Relaxed structures from a DFT study of Sc on Au's site at the 1/2⟨110⟩ 60° dislocation in Au (Fm-3m)

They can include metastable forms and reference structures, such as a clean host or a free molecule. Learned potentials proposed many of the starting structures, and made any amorphous part.

The defect in the dipole's cell (Au629Sc), relaxed in PBEsol with the first 423 atoms held:
630
Lattice="43.9403 0 -0.7218 1.2405 28.2963 0.7132 0 0 8.6613" pbc="T T T"
Au 20.598 1.246 -0.286
Au 22.343 3.484 -0.265
Au 42.462 10.467 -0.264
Au 44.093 12.923 -0.321
Au 29.203 5.614 -0.243
Au 34.266 5.583 -0.192
Au 24.117 5.735 -0.234
Au 30.933 7.942 -0.177
Au 25.957 8.037 -0.189
Au 40.888 8.031 -0.162
Au 37.557 10.347 -0.157
Au 39.202 12.779 -0.186
Au 41.219 1.049 -0.068
Au 39.33 5.637 -0.109
Au 35.922 7.942 -0.146
Au 32.637 10.303 -0.128
Au 27.719 10.375 -0.126
Au 42.842 3.41 -0.025
Au 24.541 12.894 -0.036
Au 21.354 15.452 0.074
Au 19.93 20.302 0.224
Au 3.418 10.666 0.269
Au 1.867 8.208 0.388
Au 1.799 15.387 0.369
Au 20.11 27.293 0.397
Au 0.494 5.775 0.713
Au 44.384 24.811 0.692
Au 2.457 1.239 0.805
Au 4.097 3.591 0.917
Au 7.662 1.351 1.085
Au 18.012 1.334 1.193
Au 12.848 1.4 1.218
Au 19.751 3.582 1.217
Au 31.735 5.588 1.218
Au 26.666 5.664 1.198
Au 21.545 5.822 1.233
Au 5.761 5.899 1.224
Au 43.357 8.107 1.224
Au 40.011 10.398 1.245
Au 41.647 12.837 1.196
Au 43.294 15.285 1.17
Au 9.334 3.659 1.262
Au 14.542 3.7 1.284
Au 36.798 5.597 1.295
Au 16.305 5.97 1.303
Au 33.429 7.931 1.283
Au 28.44 7.978 1.257
Au 38.409 7.977 1.301
Au 23.492 8.119 1.263
Au 18.646 8.322 1.307
Au 30.175 10.324 1.317
Au 35.1 10.313 1.308
Au 25.274 10.454 1.323
Au 43.805 1.14 1.448
Au 40.27 3.332 1.357
Au 41.872 5.698 1.374
Au 11.007 5.981 1.366
Au 9.122 8.33 1.445
Au 13.89 8.419 1.369
Au 20.42 10.669 1.357
Au 15.572 10.831 1.417
Au 22.11 13.006 1.426
Au 10.721 10.801 1.496
Au 12.356 13.234 1.533
Au 17.24 13.196 1.471
Au 18.917 15.545 1.533
Au 4.005 22.616 1.545
Au 2.067 27.171 1.468
Au 5.866 10.718 1.619
Au 7.485 13.149 1.627
Au 9.132 15.587 1.625
Au 14.023 15.634 1.564
Au 20.619 17.889 1.6
Au 10.79 18.008 1.618
Au 15.715 18.008 1.606
Au 7.477 20.34 1.625
Au 12.456 20.394 1.639
Au 9.081 22.722 1.625
Au 5.604 24.982 1.56
Au 7.237 27.334 1.633
Au 4.296 8.295 1.67
Au 4.246 15.476 1.737
Au 5.88 17.917 1.686
Au 2.531 20.204 1.712
Au 17.445 20.357 1.665
Au 14.144 22.739 1.703
Au 19.211 22.674 1.725
Au 10.732 25.063 1.705
Au 0.971 10.565 1.813
Au 2.598 13.026 1.765
Au 0.98 17.745 1.847
Au 20.953 24.951 1.775
Au 15.841 25.058 1.786
Au 12.407 27.382 1.825
Au 17.54 27.356 1.858
Au 43.414 27.073 2.108
Au 1.488 3.501 2.22
Au 3.093 5.848 2.314
Au 5.052 1.319 2.366
Au 20.598 1.246 2.601
Au 10.262 1.38 2.627
Au 22.343 3.484 2.622
Au 6.723 3.623 2.591
Au 29.203 5.614 2.644
Au 42.462 10.467 2.623
Au 44.093 12.923 2.566
Au 44.024 20.101 2.555
Au 15.429 1.388 2.66
Au 11.938 3.695 2.737
Au 17.148 3.66 2.698
Au 34.266 5.583 2.695
Au 24.117 5.735 2.653
Au 18.942 5.908 2.709
Au 30.933 7.942 2.711
Au 35.922 7.942 2.741
Au 25.957 8.037 2.698
Au 40.888 8.031 2.725
Au 21.054 8.219 2.725
Au 37.557 10.347 2.73
Au 39.202 12.779 2.701
Au 41.219 1.049 2.819
Au 39.33 5.637 2.779
Au 8.383 5.939 2.796
Au 13.651 5.997 2.784
Au 11.514 8.386 2.846
Au 16.263 8.397 2.781
Au 32.637 10.303 2.759
Au 27.719 10.375 2.761
Au 22.843 10.556 2.78
Au 17.998 10.77 2.828
Au 42.842 3.41 2.863
Au 13.146 10.839 2.897
Au 24.541 12.894 2.851
Au 19.678 13.114 2.891
Au 14.798 13.238 2.943
Au 1.439 22.538 2.922
Au 3.031 24.902 2.941
Au 6.713 8.3 2.967
Au 8.297 10.752 2.992
Au 9.92 13.196 3.019
Au 21.354 15.452 2.961
Au 11.576 15.624 3.033
Au 16.472 15.608 2.99
Au 18.173 17.963 3.049
Au 6.548 22.679 3.028
Au 4.653 27.264 2.984
Au 5.044 13.1 3.134
Au 6.69 15.538 3.118
Au 8.333 17.971 3.086
Au 13.252 18.023 3.052
Au 4.998 20.283 3.091
Au 19.93 20.302 3.111
Au 9.963 20.378 3.069
Au 14.952 20.387 3.098
Au 11.613 22.74 3.112
Au 8.168 25.039 3.072
Au 3.418 10.666 3.156
Au 3.428 17.845 3.199
Au 16.676 22.719 3.165
Au 18.393 25.019 3.232
Au 13.289 25.069 3.204
Au 9.827 27.364 3.191
Au 1.867 8.208 3.275
Au 1.799 15.387 3.256
Au 20.11 27.293 3.284
Au 14.975 27.384 3.3
Au 0.494 5.775 3.6
Au 44.384 24.811 3.579
Au 2.457 1.239 3.692
Au 4.097 3.591 3.804
Au 7.662 1.351 3.972
Au 18.012 1.334 4.08
Au 12.848 1.4 4.105
Au 19.751 3.582 4.104
Au 9.334 3.659 4.149
Au 31.735 5.588 4.105
Au 26.666 5.664 4.085
Au 21.545 5.822 4.12
Au 5.761 5.899 4.111
Au 28.44 7.978 4.144
Au 43.357 8.107 4.111
Au 40.011 10.398 4.132
Au 41.647 12.837 4.083
Au 43.294 15.285 4.057
Au 40.27 3.332 4.244
Au 14.542 3.7 4.171
Au 36.798 5.597 4.182
Au 16.305 5.97 4.191
Au 33.429 7.931 4.17
Au 38.409 7.977 4.188
Au 23.492 8.119 4.15
Au 18.646 8.322 4.194
Au 30.175 10.324 4.204
Au 35.1 10.313 4.195
Au 25.274 10.454 4.21
Au 20.42 10.669 4.245
Au 43.805 1.14 4.335
Au 41.872 5.698 4.261
Au 11.007 5.981 4.253
Au 9.122 8.33 4.332
Au 13.89 8.419 4.257
Au 15.572 10.831 4.304
Au 22.11 13.006 4.313
Au 10.721 10.801 4.383
Au 12.356 13.234 4.42
Au 17.24 13.196 4.358
Au 18.917 15.545 4.42
Au 4.005 22.616 4.433
Au 5.604 24.982 4.447
Au 2.067 27.171 4.355
Au 5.866 10.718 4.506
Au 7.485 13.149 4.514
Au 9.132 15.587 4.512
Au 14.023 15.634 4.451
Au 20.619 17.889 4.487
Au 10.79 18.008 4.505
Au 15.715 18.008 4.493
Au 7.477 20.34 4.512
Au 12.456 20.394 4.526
Au 9.081 22.722 4.512
Au 7.237 27.334 4.52
Au 4.296 8.295 4.557
Au 4.246 15.476 4.624
Au 5.88 17.917 4.573
Au 2.531 20.204 4.599
Au 17.445 20.357 4.552
Au 14.144 22.739 4.59
Au 19.211 22.674 4.612
Au 10.732 25.063 4.592
Au 0.971 10.565 4.7
Au 2.598 13.026 4.652
Au 0.98 17.745 4.734
Au 20.953 24.951 4.662
Au 15.841 25.058 4.673
Au 12.407 27.382 4.712
Au 17.54 27.356 4.746
Au 43.414 27.073 4.996
Au 1.488 3.501 5.107
Au 3.093 5.848 5.201
Au 5.052 1.319 5.253
Au 44.024 20.101 5.442
Au 20.598 1.246 5.488
Au 10.262 1.38 5.514
Au 15.429 1.388 5.547
Au 22.343 3.484 5.51
Au 6.723 3.623 5.478
Au 29.203 5.614 5.531
Au 24.117 5.735 5.54
Au 42.462 10.467 5.51
Au 44.093 12.923 5.453
Au 11.938 3.695 5.624
Au 17.148 3.66 5.586
Au 34.266 5.583 5.582
Au 18.942 5.908 5.596
Au 30.933 7.942 5.598
Au 35.922 7.942 5.628
Au 25.957 8.037 5.586
Au 40.888 8.031 5.612
Au 21.054 8.219 5.612
Au 32.637 10.303 5.647
Au 37.557 10.347 5.617
Au 27.719 10.375 5.648
Au 39.202 12.779 5.588
Au 41.219 1.049 5.706
Au 39.33 5.637 5.666
Au 8.383 5.94 5.683
Au 13.651 5.997 5.671
Au 11.514 8.386 5.733
Au 16.263 8.397 5.668
Au 22.843 10.556 5.667
Au 17.998 10.77 5.715
Au 24.541 12.894 5.738
Au 42.842 3.41 5.75
Au 13.145 10.839 5.784
Au 19.678 13.114 5.778
Au 14.798 13.238 5.83
Au 21.354 15.452 5.848
Au 1.439 22.538 5.809
Au 3.031 24.902 5.828
Au 6.713 8.3 5.855
Au 8.297 10.752 5.879
Au 9.92 13.196 5.906
Au 11.576 15.624 5.92
Au 16.472 15.608 5.877
Au 13.252 18.023 5.939
Au 18.173 17.963 5.936
Au 6.548 22.679 5.916
Au 4.653 27.264 5.871
Au 3.418 10.666 6.043
Au 5.044 13.1 6.021
Au 6.69 15.538 6.005
Au 8.333 17.971 5.973
Au 4.998 20.283 5.978
Au 19.93 20.302 5.998
Au 9.963 20.378 5.956
Au 14.952 20.387 5.985
Au 11.613 22.74 5.999
Au 8.168 25.039 5.959
Au 1.799 15.387 6.143
Au 3.428 17.845 6.086
Au 16.676 22.719 6.052
Au 18.393 25.019 6.119
Au 13.289 25.069 6.091
Au 9.827 27.364 6.078
Au 1.867 8.208 6.162
Au 20.11 27.293 6.171
Au 14.975 27.384 6.187
Au 0.494 5.775 6.487
Au 44.384 24.811 6.466
Au 2.457 1.239 6.579
Au 4.097 3.591 6.692
Au 7.662 1.351 6.859
Au 43.294 15.285 6.944
Au 18.012 1.334 6.968
Au 12.848 1.4 6.992
Au 19.751 3.582 6.991
Au 9.334 3.659 7.037
Au 31.735 5.588 6.992
Au 26.666 5.664 6.973
Au 21.545 5.822 7.007
Au 5.761 5.899 6.998
Au 28.44 7.978 7.031
Au 23.492 8.119 7.038
Au 43.357 8.107 6.999
Au 40.011 10.398 7.019
Au 41.647 12.837 6.971
Au 40.27 3.332 7.131
Au 14.542 3.7 7.058
Au 36.798 5.597 7.069
Au 41.872 5.698 7.149
Au 11.007 5.981 7.14
Au 16.305 5.97 7.078
Au 33.429 7.931 7.057
Au 38.409 7.977 7.075
Au 18.646 8.322 7.081
Au 13.89 8.419 7.144
Au 30.175 10.324 7.091
Au 35.1 10.313 7.083
Au 25.274 10.454 7.098
Au 20.42 10.669 7.131
Au 43.805 1.14 7.223
Au 9.122 8.33 7.219
Au 15.572 10.831 7.191
Au 22.11 13.006 7.2
Au 17.24 13.196 7.245
Au 2.067 27.171 7.242
Au 10.721 10.801 7.27
Au 12.356 13.234 7.307
Au 18.917 15.545 7.307
Au 14.023 15.634 7.338
Au 4.005 22.616 7.32
Au 5.604 24.982 7.334
Au 4.296 8.295 7.444
Au 5.866 10.718 7.393
Au 7.485 13.149 7.402
Au 9.132 15.587 7.399
Au 20.619 17.889 7.374
Au 10.79 18.008 7.392
Au 15.715 18.008 7.38
Au 7.477 20.34 7.399
Au 12.456 20.394 7.413
Au 17.445 20.357 7.439
Au 9.081 22.722 7.399
Au 7.237 27.334 7.407
Au 2.598 13.026 7.539
Au 4.246 15.476 7.511
Au 5.88 17.917 7.461
Au 2.531 20.204 7.486
Au 14.144 22.739 7.477
Au 19.211 22.674 7.499
Au 20.953 24.951 7.549
Au 10.732 25.063 7.479
Au 0.971 10.565 7.586
Au 0.98 17.745 7.621
Au 15.841 25.058 7.56
Au 12.407 27.382 7.599
Au 17.54 27.356 7.633
Au 43.414 27.073 7.883
Au 1.488 3.502 7.994
Au 5.052 1.319 8.14
Au 3.093 5.848 8.088
Au 44.024 20.101 8.33
Au 10.262 1.38 8.401
Au 15.429 1.388 8.434
Au 6.723 3.623 8.365
Au 11.938 3.695 8.511
Au 17.148 3.66 8.472
Au 18.942 5.908 8.483
Au 21.054 8.219 8.499
Au 8.383 5.939 8.569
Au 13.651 5.997 8.558
Au 11.514 8.386 8.62
Au 16.263 8.397 8.555
Au 22.843 10.556 8.554
Au 17.998 10.77 8.602
Au 6.713 8.3 8.741
Au 13.146 10.839 8.671
Au 19.678 13.114 8.665
Au 14.798 13.238 8.717
Au 1.439 22.538 8.695
Au 3.031 24.902 8.715
Au 8.297 10.752 8.766
Au 9.92 13.196 8.793
Au 11.576 15.624 8.807
Au 16.472 15.608 8.764
Au 13.252 18.023 8.826
Au 18.173 17.963 8.823
Au 9.963 20.378 8.843
Au 6.548 22.679 8.802
Au 8.168 25.039 8.846
Au 4.653 27.264 8.757
Au 5.044 13.1 8.908
Au 6.69 15.538 8.892
Au 8.333 17.971 8.86
Au 4.998 20.283 8.865
Au 14.952 20.387 8.872
Au 11.613 22.74 8.886
Au 16.676 22.719 8.939
Au 3.428 17.845 8.973
Au 18.393 25.019 9.006
Au 13.289 25.069 8.977
Au 9.827 27.364 8.965
Au 14.975 27.384 9.074
Au 30.899 0.947 -0.376
Au 25.762 1.048 -0.358
Au 36.055 0.966 -0.274
Au 27.482 3.317 -0.308
Au 32.587 3.256 -0.282
Au 37.711 3.285 -0.155
Au 40.849 15.215 -0.2
Au 42.473 17.647 -0.218
Au 29.42 12.727 -0.065
Au 34.318 12.697 -0.105
Au 35.976 15.123 -0.089
Au 37.596 17.57 -0.06
Au 31.096 15.087 -0.016
Au 26.216 15.233 0.035
Au 32.75 17.477 0.031
Au 39.179 20.023 -0.029
Au 27.902 17.58 0.097
Au 23.053 17.79 0.144
Au 29.652 19.955 0.142
Au 34.355 19.956 0.087
Au 37.487 22.383 0.127
Au 24.839 20.127 0.2
Sc 32.226 22.282 0.152
Au 26.933 22.434 0.218
Au 33.912 24.612 0.188
Au 28.714 24.681 0.229
Au 21.759 22.607 0.272
Au 39.149 24.697 0.323
Au 23.528 24.861 0.304
Au 30.446 26.943 0.266
Au 35.619 26.951 0.294
Au 25.274 27.098 0.326
Au 40.817 26.999 0.545
Au 42.774 22.468 0.581
Au 33.469 0.941 1.095
Au 28.334 0.98 1.066
Au 23.183 1.143 1.118
Au 30.036 3.275 1.137
Au 35.143 3.26 1.213
Au 24.919 3.39 1.15
Au 38.635 0.985 1.281
Au 36.762 12.733 1.305
Au 38.41 15.17 1.305
Au 40.026 17.6 1.316
Au 41.596 20.022 1.273
Au 31.869 12.691 1.362
Au 26.976 12.795 1.392
Au 33.54 15.083 1.395
Au 35.174 17.521 1.431
Au 28.651 15.14 1.454
Au 23.785 15.341 1.499
Au 30.323 17.494 1.51
Au 36.764 19.992 1.483
Au 25.477 17.678 1.567
Au 32.004 19.888 1.581
Au 27.253 20.023 1.615
Au 34.849 22.347 1.571
Au 29.589 22.371 1.621
Au 31.34 24.617 1.631
Au 22.397 20.224 1.66
Au 40.113 22.419 1.685
Au 24.325 22.522 1.693
Au 36.539 24.664 1.657
Au 26.119 24.761 1.711
Au 33.026 26.928 1.705
Au 27.86 27.007 1.733
Au 38.208 26.971 1.83
Au 22.687 27.201 1.808
Au 41.773 24.727 1.987
Au 30.898 0.946 2.51
Au 25.761 1.05 2.528
Au 36.043 0.956 2.613
Au 27.48 3.324 2.575
Au 32.587 3.256 2.604
Au 37.706 3.279 2.733
Au 40.849 15.215 2.687
Au 42.472 17.647 2.669
Au 29.419 12.726 2.821
Au 34.319 12.692 2.78
Au 35.977 15.122 2.799
Au 37.596 17.571 2.826
Au 31.094 15.084 2.871
Au 26.216 15.232 2.922
Au 32.756 17.451 2.926
Au 39.176 20.022 2.855
Au 27.898 17.572 2.984
Au 23.052 17.79 3.031
Au 29.625 19.933 3.039
Au 34.384 19.923 2.978
Au 32.215 22.324 3.014
Au 37.504 22.383 3.018
Au 24.838 20.126 3.086
Au 26.916 22.435 3.105
Au 33.93 24.627 3.081
Au 28.718 24.682 3.115
Au 21.754 22.606 3.157
Au 39.152 24.699 3.21
Au 23.527 24.861 3.19
Au 35.606 26.938 3.182
Au 30.436 26.957 3.159
Au 25.272 27.098 3.213
Au 40.818 27 3.432
Au 42.78 22.468 3.467
Au 33.465 0.94 3.983
Au 28.324 0.998 3.953
Au 23.182 1.144 4.006
Au 30.037 3.273 4.025
Au 24.919 3.391 4.038
Au 35.143 3.259 4.101
Au 38.634 0.984 4.168
Au 31.868 12.689 4.249
Au 36.762 12.729 4.192
Au 38.41 15.171 4.191
Au 40.025 17.602 4.204
Au 41.594 20.023 4.159
Au 26.976 12.796 4.279
Au 28.652 15.141 4.342
Au 33.545 15.062 4.284
Au 35.179 17.515 4.322
Au 23.785 15.341 4.387
Au 30.326 17.494 4.396
Au 32.005 19.9 4.448
Au 36.774 19.994 4.377
Au 25.476 17.678 4.455
Au 27.243 20.025 4.506
Au 22.396 20.224 4.548
Au 34.872 22.338 4.453
Au 29.541 22.365 4.507
Au 31.314 24.629 4.53
Au 36.539 24.659 4.546
Au 40.125 22.42 4.572
Au 24.311 22.521 4.58
Au 26.115 24.763 4.598
Au 33.016 26.925 4.593
Au 27.856 27.012 4.62
Au 38.206 26.969 4.717
Au 22.686 27.201 4.695
Au 41.775 24.729 4.875
Au 30.898 0.945 5.399
Au 25.76 1.049 5.417
Au 36.044 0.956 5.499
Au 27.48 3.321 5.47
Au 32.587 3.256 5.492
Au 37.706 3.28 5.619
Au 40.849 15.215 5.574
Au 42.472 17.648 5.556
Au 29.419 12.725 5.71
Au 34.32 12.689 5.673
Au 35.978 15.121 5.685
Au 37.598 17.571 5.715
Au 39.18 20.023 5.746
Au 31.094 15.084 5.76
Au 26.217 15.232 5.809
Au 32.756 17.459 5.796
Au 27.898 17.572 5.872
Au 23.053 17.79 5.918
Au 29.625 19.933 5.915
Au 34.385 19.929 5.856
Au 32.198 22.327 5.944
Au 37.5 22.382 5.9
Au 24.838 20.128 5.975
Au 26.911 22.436 5.99
Au 21.755 22.606 6.048
Au 33.928 24.627 5.954
Au 28.719 24.686 6
Au 30.436 26.96 6.035
Au 39.15 24.698 6.096
Au 23.527 24.861 6.078
Au 35.606 26.938 6.069
Au 25.272 27.098 6.1
Au 40.819 27 6.319
Au 42.775 22.469 6.355
Au 28.334 0.979 6.842
Au 33.466 0.942 6.87
Au 23.183 1.143 6.893
Au 30.035 3.275 6.912
Au 24.919 3.39 6.925
Au 35.143 3.259 6.987
Au 41.596 20.022 7.048
Au 38.636 0.985 7.055
Au 31.869 12.69 7.137
Au 36.763 12.733 7.079
Au 38.41 15.171 7.079
Au 40.026 17.601 7.091
Au 26.976 12.795 7.166
Au 28.65 15.139 7.23
Au 33.539 15.083 7.17
Au 35.175 17.518 7.21
Au 23.785 15.341 7.273
Au 30.322 17.492 7.283
Au 25.477 17.679 7.342
Au 32.008 19.89 7.316
Au 36.766 19.994 7.269
Au 34.84 22.349 7.338
Au 27.252 20.026 7.396
Au 22.397 20.224 7.435
Au 29.582 22.378 7.39
Au 31.343 24.617 7.429
Au 36.537 24.664 7.435
Au 40.111 22.419 7.458
Au 24.325 22.522 7.468
Au 26.118 24.761 7.484
Au 33.025 26.927 7.483
Au 27.86 27.007 7.508
Au 38.21 26.97 7.604
Au 22.688 27.201 7.583
Au 41.772 24.727 7.762
